{"formula": "substitutional Al on the Ga site plus added F near the a-SiO₂/a-InGaZnO₄ heterointerface (interface model 2)", "case": "6.4 Å into the a-InGaZnO₄ from interface 1", "xc": "HSE06", "remark": "one site in one model; the passivant doesn't stay bonded at the defect; not checked against measurements", "binding energy (positive if bound) relative to a free F atom (charge 0 before and after) [eV]": 1.62, "binding energy (positive if bound) relative to a free F atom (Fermi level at the CBM of amorphous InGaZnO4) [eV]": 3.41}